Simulation summary

formula & symmetry & method & result & observed \\
\hline
Li₂PbO₂ & P1̄, triclinic & r2SCAN & calculated direct band gap 2.34 eV; calculated Eg (with SOC) 2.28 eV & - \\
VS2 & R-3m & HSE06 & calculated direct band gap 0.88 eV & - \\
InSe₃ & P1, triclinic & HSE06 & calculated direct band gap 0.98 eV; calculated Eg (with SOC) 0.93 eV & - \\
Mg₃(BO₃)(OH)₂F & Pm, monoclinic & HSE06 & calculated direct band gap 5.87 eV; calculated Eg (with SOC) 5.81 eV & - \\
CsNa₃Hg₄F₁₂ & Im3̄, cubic & HSE06 & calculated direct band gap 2.96 eV; calculated Eg (with SOC) 2.81 eV; calculated Eg^dir (with SOC) 2.81 eV & - \\
(NH₄)₂CrF₅·6H₂O & P3̄c1, trigonal & r²SCAN+U+rVV10 & calculated direct band gap 4.29 eV & - \\
Li₄ZnTeO₆ & C2, monoclinic & HSE06 & calculated direct band gap 4.93 eV; calculated Eg (with SOC) 4.78 eV; calculated Eg^dir (with SOC) 4.94 eV & - \\
Li2Ni2PtO6 & C2/m & HSE06 & calculated direct band gap 1.99 eV; calculated Eg (with SOC) 1.84 eV & - \\
C10H6N8 & P21/c & HSE06 & calculated direct band gap 2.81 eV; calculated Eg (with SOC) 2.79 eV & - \\
GaSb & P4₂/mnm, tetragonal & HSE06 & calculated direct band gap 0.89 eV; calculated Eg (with SOC) 0.47 eV; calculated Eg^dir (with SOC) 0.65 eV & GaSb (F-43m): band gap 0.67 eV (298 K); GaSb (sphalerite, F-43m): band gap 0.7 eV \\
Ba₂UVS₆ & Fm3̄m, cubic & HSE06 & calculated direct band gap 0.95 eV & - \\
C₁₆H₁₁N₅S₂ & P1̄, triclinic & r²SCAN+rVV10 & calculated direct band gap 2.06 eV & - \\